{"formula": "hydroxylated α-Al2O3(0001) surface with 15.3 bridging OH groups per nm²", "case": "band of the bend of OH bonded to two Al (the 3rd highest in wavenumber of 3 such; one mode per cell) at the reacting site before the step O-H* + HfCl4 → O-HfCl3* + HCl, cell area 1.4 nm²", "xc": "PBEsol", "remark": "not checked against measurements; less sure, as it couples to atoms that were held; rough, from few k-points", "IR intensity per cell summed over both in-plane directions [km/mol]": 680}
{"formula": "YMgCu4", "sg": "F-43m", "case": "r2SCAN structure", "xc": "r2SCAN", "areal ballistic conductance for transport normal to the (001) plane [×10¹⁵ S/m²]": 0.528, "areal ballistic conductance for transport normal to the (110) plane [×10¹⁵ S/m²]": 0.584, "areal ballistic conductance for transport normal to the (111) plane [×10¹⁵ S/m²]": 0.585}